Crystal & Case & Functional & Result \\
\hline
the transition state of the gas-phase protolysis Ir(acac)3 + HI → Ir(acac)2I + Hacac & singlet path; Hacac: acetylacetone (enol), acac: acetylacetonate & ωB97X-D3(BJ) & distance between the H and O atoms of the bond being made 1.01 Å; MBO of the forming H–O bond 0.78 \\
the transition state of the gas-phase protolysis Hf(CH3O)4 + N2H4 → Hf(NH2NH)(CH3O)3 + CH3OH & singlet path & ωB97X-D3(BJ) & distance between the H and O atoms of the bond being made 1.19 Å; MBO of the forming H–O bond 0.52 \\
pre-reaction complex of the gas-phase protolysis Ta(CH₃O)₃(OH)₂ + H₂O → Ta(CH₃O)₂(OH)₃ + CH₃OH & singlet & ωB97X-D3(BJ) & r(H–O) for the bond made in the reaction 2.67 Å; H-O MBO (bond formed on reaction) 0.00 \\
product complex of the gas-phase protolysis Cu(dmap)2 + HCOOH → Cu(HCOO)(dmap) + Hdmap & doublet; Hdmap: 1-dimethylamino-2-propanol, dmap: 1-dimethylamino-2-propoxide & ωB97X-D3(BJ) & r(H–O) for the bond made in the reaction 0.99 Å; H-O MBO (bond formed on reaction) 0.86 \\